First-principles data

Within r²SCAN, CdAl4As4S (space group R3m) is found to have a shear modulus of 38 GPa and a Young's modulus of 97 GPa. Within r²SCAN, Ni3Zn22 (space group C2/m) is found to have a shear modulus of 59 GPa and a Young's modulus of 151 GPa. Within r²SCAN, Ti3MnCo4 (space group R-3m) is found to have a shear modulus of 98 GPa and a Young's modulus of 245 GPa. BaHf(BO3)2 (space group R-3c) was studied in r2SCAN+rVV10, where its shear modulus equals 37 GPa and its Young's modulus equals 100 GPa. Within r²SCAN, Co8Pt (space group I4/mmm) is found to have a shear modulus of 102 GPa and a Young's modulus of 262 GPa. V5Ga2C3 (space group R-3m) was studied in LDA, where its shear modulus equals 152 GPa and its Young's modulus equals 371 GPa. In5Bi3 (space group I4/mcm) was studied in r2SCAN+rVV10, where its shear modulus equals 8 GPa and its Young's modulus equals 22 GPa. Within r2SCAN+rVV10, Sc4SbTe3 (space group P63/mmc) is found to have a shear modulus of 41 GPa and a Young's modulus of 103 GPa.